## Na3Cr2P3S12 (No. 14)
HSE06 results
calculated min. direct gap: 2.95 eV

## BaCuGa (No. 2)
r2SCAN+rVV10 results
gallium 4p occupation number per atom: 2.9
band center ε_4p − E_F of occupied Ga states: -2.12 eV

## Cd(BF4)F (No. 15)
r2SCAN shifted to the HSE06 gap results
refractive index at 589 nm for light polarized along b: 1.38
refractive index n at 589 nm for polarisation normal to (100): 1.38
refractive index n_c at 589 nm: 1.41

## Pd6GaTe (No. 123)
r2SCAN results
reflectivity at 450 nm: 63 %
reflectivity at 550 nm: 63 %
reflectivity at 633 nm: 65 %
reflectivity at 650 nm: 65 %

## CsZn2HP2O8 (No. 64)
r2SCAN results
average Bader volume of Cs: 38.2 Å³
average Bader volume of Zn: 10.6 Å³
average Bader volume of H: 1.1 Å³
average Bader volume of P: 2.9 Å³
average Bader volume of O: 17.2 Å³

## RbCeVO5 (No. 15)
r2SCAN shifted to the HSE06 gap results
direct-transition absorption onset at α = 1 × 10⁴ cm⁻¹: 4.21 eV
calculated optical absorption onset relative to E_g: 0.33 eV
direct-transition absorption onset at α = 10 × 10⁴ cm⁻¹: 4.40 eV
absorption coefficient at 589 nm from direct transitions: 0.00 per μm
theoretical maximum power conversion efficiency of a 0.5 μm thick solar cell from direct absorption: 0.0 %

## CsVSe2S (No. 2)
r2SCAN+rVV10 results
first-neighbor distance r(V–S): 2.21 angstrom
first-neighbor distance r(V–Se): 2.33 angstrom
Se–Se nearest-neighbor distance: 2.46 angstrom
first-neighbor distance r(Cs–S): 3.41 angstrom

## Ra3CoNb2O9 (No. 164)
r2SCAN+U results
unsigned quadrupole coupling constant (QCC) of Nb: 7.06 MHz
highest-frequency Nb NQR line: 1.17 MHz

## Ti5Co6Cu (No. 71)
r2SCAN results
first-neighbor distance r(Ti–Co): 2.49 angstrom
first-neighbor distance r(Co–Cu): 2.60 angstrom

## Mg6ZnGa (No. 139)
r2SCAN results
remark: metallic, and in good metals electrons carry most of the heat
B/G: 2.72
longitudinal sound velocity: 4.82 km s⁻¹
sound velocity v_T (shear mode): 2.40 km s⁻¹
Debye sound velocity v_D: 2.69 km s⁻¹
Debye temperature (Θ_D): 294 K
κ_L,min: 0.72 W m⁻¹ K⁻¹

## CsCaPO4 (P21/m)
r2SCAN results
calculated min. direct gap: 5.70 eV

## MgMnCu4Ga2 (No. 123)
r2SCAN results
spectral position of the reflectivity minimum: 530 nm
reflectivity at the dip: 49 %

## V2CuAu (No. 99)
r2SCAN results
cell volume per atom: 14.3 Å3/atom

## Tb2Rh3Si5 (C2/c)
r2SCAN results
Fermi-level density of states: 0.38 per eV per atom

## La8Ir4Au (R-3m)
r2SCAN results
ρλ product along the least favorable axis: 31.7 ×10⁻¹⁶ Ω m²

## Ca2Ni3Cu (No. 166)
r2SCAN results
volume-normalised absorption cross-section of a small spherical particle in water over 400–700 nm: 22 μm²/μm³
volume-normalised absorption cross-section of a small spherical particle in water over 700–1350 nm: 4.8 μm²/μm³

## Pd3Pt3Zn (No. 176)
r2SCAN results
cell volume per atom: 14.9 Å3/atom

## Mg6AuAl2 (No. 189)
r2SCAN results
first-neighbor distance r(Mg–Au): 2.73 angstrom
first-neighbor distance r(Mg–Al): 2.91 angstrom

## Y3Ag4Zn2 (No. 12)
r2SCAN results
yttrium 4d occupation number per atom: 2.3
band center ε_4d − E_F of occupied Y states: -2.00 eV
silver 4d occupation number per atom: 9.8
band center ε_4d − E_F of occupied Ag states: -5.19 eV
zinc 3d occupation number per atom: 10
band center ε_3d − E_F of occupied Zn states: -7.34 eV

## Ti4SiN3 (No. 194)
r2SCAN results
mean atoms-in-molecules (AIM) charge on Ti: 1.66 e
mean atoms-in-molecules (AIM) charge on Si: -1.13 e
mean atoms-in-molecules (AIM) charge on N: -1.84 e

## Sr2MgBi2 (No. 36)
r2SCAN+rVV10 shifted to the HSE06 gap results
a-axis refractive index at 589 nm: 4.33
refractive index at 589 nm for light polarized along b: 4.15
refractive index n_c at 589 nm: 4.00

## Y3Zr3NbN8 (R-3m)
r2SCAN results
CIE L*: 46
a* value: -1
CIELAB b*: -26
C* (CIELAB color): 26

## Sr3Al2Ge4 (No. 12)
r2SCAN results
Drude plasma frequency: 3.69 eV
Fermi-surface rms average of v_F: 5.87 ×10⁵ m/s
ρ·λ: 22.3 ×10⁻¹⁶ Ω m²
minimum plasma energy ħω_p: 2.08 eV
ħω_p (max): 4.58 eV
product of resistivity and electron mean free path along the most favourable axis: 14.8 ×10⁻¹⁶ Ω m²

## La2Ni3PtSi4 (No. 115)
r2SCAN results
cell volume per atom: 16.6 Å3/atom